Computed values

- amorphous Si₃N₄ surface with 4.3 NH₂ nm⁻² and 4.3 NH nm⁻², reaction [C5H7O2]* + Mo(PhEt)2 → [C5H7O2]Mo(PhEt)* + PhEt (Mo(PhEt)2 = bis(ethylbenzene)molybdenum) at a full inhibitor layer of acetylacetone (enol) (bound by Hacac + NH2* → C5H7O2* + NH3; 3.4 per nm²), 1.16 nm² cell, gas at 10 Pa: transition-state theory on r²SCAN+rVV10 (remark: not checked against measurements; from a constrained structure, not a true saddle; its edge-sharing tetrahedra may be unusually reactive; one patch of a glass that a learned potential made; the products lie above the transition state; the slab has a lower form; with estimated vibrations) lg(r_net / s⁻¹) per site, competing pathways excluded, T = 150 °C -16.3, lg(r_net / s⁻¹) per site, competing pathways excluded, T = 250 °C -13.8, lg(r_net / s⁻¹) per site, competing pathways excluded, T = 350 °C -12.0
- bare Ru(0001), reaction [C11H19O2]* + Ru(EtCp)2 → EtCp* + [C11H19O2]Ru(EtCp)* (Ru(EtCp)2 = bis(ethylcyclopentadienyl)ruthenium) at a full inhibitor layer of 2,2,6,6-tetramethyl-3,5-heptanedione (enol) (bound by Hthd → C11H19O2* + ½ H2; 1.9 per nm²), 1.57 nm² cell, gas at 10 Pa: transition-state theory on r²SCAN+rVV10 (remark: not checked against measurements; from a constrained structure, not a true saddle; the final products' energy is unknown; with estimated vibrations) lg(r_net / s⁻¹) per site, competing pathways excluded, T = 150 °C -68.3, lg(r_net / s⁻¹) per site, competing pathways excluded, T = 250 °C -55.6, lg(r_net / s⁻¹) per site, competing pathways excluded, T = 350 °C -46.9
- methylated amorphous SiO2 (a model of SiOCH), with 2.8 Si-CH3 and 1.4 OH per nm², carrying the product of O-H* + Mo(NtBu)2(NMe2)2 → O-Mo(NtBu)2(NMe2)* + HNMe2, reaction Mo(NtBu)2(NMe2)* + H2 → MoH(NtBu)(NHtBu)(NMe2)*, 1.45 nm² cell, gas at 10 Pa: transition-state theory on r²SCAN+rVV10 (remark: not checked against measurements; one patch of a glass that a learned potential made; the product can fall back, so it assumes a further step that takes 1 s; the reference surface relaxed to a lower form; the slab may have a lower form; with estimated vibrations) lg(r_net / s⁻¹) per site, competing pathways excluded, T = 150 °C -14.5, lg(r_net / s⁻¹) per site, competing pathways excluded, T = 250 °C -11.5, lg(r_net / s⁻¹) per site, competing pathways excluded, T = 350 °C -11.2, lg(r_net / s⁻¹) per site, competing pathways excluded, T = 450 °C -11.3
- clean (110) surface of tungsten, reaction HBpin → B(pin)* + H* (HBpin = pinacolborane), 1.13 nm² cell, gas at 10 Pa: transition-state theory on optB88-vdW//r²SCAN+rVV10 (remark: r2SCAN+rVV10 missed its lab check on sticking probabilities; assumes that the H is carried off) lg(r_net / s⁻¹) per site, competing pathways excluded, T = 150 °C 4.4, lg(r_net / s⁻¹) per site, competing pathways excluded, T = 250 °C 4.3, lg(r_net / s⁻¹) per site, competing pathways excluded, T = 350 °C 4.3, lg(r_net / s⁻¹) per site, competing pathways excluded, T = 450 °C 4.2